Simulation summary

At the HSE06//r2SCAN+rVV10 level, the reaction OH(surface) + HF(g) → F(surface) + H2O(g) on a-HfO$_2$ surface after ligand exchange of 5.0 OH/nm² by F, starting from 6.7 OH/nm² (1.20 nm² surface cell) (remark: not checked against measurements; a rebuilt layer, which a real surface needn't reach; one patch of a glass that a learned potential made) shows a ΔE$_r$ averaged over coverage from 0 to this value of -0.49 eV and a mean energy of reaction for raising the coverage from 3.3 per nm² to this value of -0.31 eV. At the HSE06 on r2SCAN geometries level, an In atom (bonded to 5 O; to 6 O without the defect; 3.57 Å from the defect) at interstitial H (charge -1; as a hydroxyl; nearest metals Ga at 2.4 Å, Zn at 2.5 Å, Ga at 2.6 Å, Zn at 2.6 Å and Zn at 3.0 Å) in low-density a-InGaZnO$_4$ (ρ = 5.24 g/cm³) (remark: such values missed their lab check, which had only other elements; a learned potential made the glass; metals trap two of the electrons, and in HSE06 such forms are almost never as stable as charge +1; includes a lasting rearrangement of the glass) shows a ¹¹⁵In quadrupolar coupling constant C_Q of -258 MHz. At the r2SCAN ΔSCF on r2SCAN+rVV10 geometries level, a C atom (in C2H6N; bonded to 3 H and N; one of 2 alike) of reacted SiH(NMe2)3 (split into C4H13N2Si (on O) and C2H6N (on Si)) on dehydrated a-SiO$_2$ (strained, exposed Si sites, 1.4 free OH nm⁻²) (coverage = 0.69/nm2) (remark: not checked against measurements; one small patch, and a learned potential made the glass; the surface is metastable, as it has a lower form; other products may be lower) shows a chemical shift ΔE$_b$ of the C 1s core level relative to C with 3 H and one N as bonded neighbours in an isolated HSi(NMe2)3 molecule of 0.43 eV, an initial-state C 1s binding-energy shift vs. C bound to 3 H and N in gas-phase tris(dimethylamino)silane (TDMAS) of 1.06 eV and a final-state (screening) part of the C 1s shift (relative to C bonded to 3 H and N in gaseous SiH(NMe2)3) of -0.63 eV. At the rev-vdW-DF2 level, W on Mo(100) in pseudomorphic registry (remark: the same calculation in r2SCAN+rVV10 missed its lab check on wetting) shows an energy cost per film atom of growing monolayer 1 from strain-free bulk metal (negative when wetting is favoured) of 0.38 eV, a ΔE per atom for adding monolayer 2 from unstrained bulk metal of 0.06 eV, a ΔE per atom for adding monolayer 3 from unstrained bulk metal of -0.02 eV, a Δγ = (E$_{ML}$/sub − E$_{sub}$ − N E$_{bulk}$)/A of 0.62 J/m^2, an E$_b$ per atom at 1 ML vs. free atoms (positive = bound) of 8.35 eV and an energy per atom to bury the first monolayer beneath the top substrate layer of -0.42 eV. According to ωB97M-V//r2SCAN+rVV10 with a CCSD(T) cluster correction, the reaction SiH4(g) + Cl* → H* + SiH3Cl(g) (exchange with a surface group; the two bonds swap partners) at a surface Si atom on chlorine-covered silicon (110) surface (1.25 nm² surface cell) (remark: not checked against measurements; includes the strain of a crowded layer) has an E$_{ads}$ of the unreacted molecule (negative = bound) of -0.19 eV, an energy change on going from the separated reactants to the separated products of -0.45 eV, a reaction energy from separated reactants to adsorbed products, before desorption of -0.74 eV and a ΔE$_{des}$ of the gaseous product of 0.28 eV. According to DFT-r2SCAN, Cu in Fm$\bar{3}$m, No. 225 (shear plane (111), shear direction [$\bar{1}$$\bar{1}$2], remaining stresses zero) (remark: past the first instability in r2SCAN) has a relative volume change at 14% shear strain of 0.7 %, a relative volume change at 17.5% shear strain of 1.2 %, a relative volume change at 21% shear strain of 1.8 %, a relative volume change at 24.5% shear strain of 2.5 %, a relative volume change at 28% shear strain of 3.2 % and a relative volume change at 31.5% shear strain of 4.0 %. At the DFT-r2SCAN level, the 13 non-hydroxyl O atoms (those within 4 Å of the defect) at interstitial H (charge +1; as a hydroxyl; nearest metals Zn at 2.4 Å, Zn at 2.5 Å, Zn at 2.6 Å, Zn at 2.6 Å and Zn at 2.7 Å) in amorphous indium zinc oxide with an atomic In:Zn ratio of 1:5 (remark: not checked against measurements; a learned potential made the glass; includes a lasting rearrangement of the glass; without the cell's charged background, about 0.2 eV higher per unit of positive charge) shows a site-averaged initial-state O 1s CLBE shift relative to the same sites without the defect of -0.01 eV. At the harmonic transition-state theory on RPBE//rev-vdW-DF2 level, the decomposition of surface-bound CH$_3$C(C)CH$_2$ to surface-bound CH$_3$C(C)CH and hydrogen adatom on Ru(10$\bar{1}$1) shows a lg(k$_{fwd}$/s⁻¹) at 200 °C of 11.2, a lg(k$_{fwd}$/s⁻¹) at 300 °C of 11.6, a lg(k$_{fwd}$/s⁻¹) at 400 °C of 11.9 and a lg(k$_{rev}$/s⁻¹) at 300 °C, site-normalised, unit coverages of 6.0.